compound	space group	system	method	result	measured
antifluorite sodium sulfide	Fm3̄m	-	r2SCAN meta-GGA	thermal pressure coefficient at 300 K (r2SCAN) 2.25 MPa/K	-
α-AlF3	R-3c	temperature: 300	Boltzmann equation in r2SCAN	average lattice thermal conductivity at 300 K from the Boltzmann transport equation with r2SCAN 20.75 W/(m·K)	AlF3 (phase not stated): thermal conductivity 0.31 W/(m K) (cross-plane, 0.194-0.544 um film on sapphire)
rock-salt TlBr	Fm-3m	-	r2SCAN+rVV10	formation energy per atom -0.9 eV/atom	TlBr (CsCl type, Pm-3m): formation enthalpy -173 kJ/mol
AuNbZr₂	P4₂/mmc	-	DFT-LDA	computed band gap E_g 0.0 eV	-
wurtzite-kesterite copper zinc germanium sulfide	-	-	r2SCAN+rVV10	static dielectric constant κ 10	-
CdLuCsSe₃	Cmcm	-	r2SCAN meta-GGA	magnetic moment 0.0 Bohr magnetons per atom	-
Re₂Si	P6₃/mmc	-	r2SCAN meta-GGA	ρ_calc 15.72 g/cm3; cohesive energy 6.67 eV/atom; DOS at E_F 0.71 per eV per atom	-
GaAcO₃	Pm3̄m	-	r2SCAN meta-GGA	K_0 191 GPa	-
ZnCd₂Te₃	Imm2	-	r2SCAN+rVV10	magnetic moment 0.0 Bohr magnetons per atom	-
Sn₅MoSe₂	P3̄m1	-	r2SCAN+rVV10	formation energy per atom -0.2 eV/atom	-
LiMgIn2	P4/mmm	-	r2SCAN meta-GGA	solar absorptivity of a planar surface 19 %; −ε′/ε″ (250 nm) 3.47; reflectance R at λ = 250 nm 82 %; light transmittance τ_v of a layer of thickness 10 nm under daylight illumination 29 %; polarization contrast in reflectance at 250 nm 8 points; principal plasma energy ratio ħω_p,mid/ħω_p,max 1	-
TlSH	P2₁/m	-	r2SCAN+rVV10	magnetic moment 0.0 Bohr magnetons per atom	-
bismuth sulfoiodide	Pnma	-	r2SCAN, of the electrons alone, at long wavelengths	birefringence 0.493; refractive index n 2.725	-
Zn₂TeSe	R3m	-	HSE06 hybrid DFT	computed band gap E_g 1.6 eV	ZnSe0.5Te0.5 (alloy, F-43m): band gap 2.3 eV
Sn₂In₇Cu₃S₁₆	Pmm2	-	r2SCAN meta-GGA	formation energy per atom -0.7 eV/atom	-
AgTlNa₂F₆	R3	-	DD-r2SCANH with spin-orbit coupling	offset of the lowest direct gap above the band gap computed with DD-r²SCANH 0.07 eV	-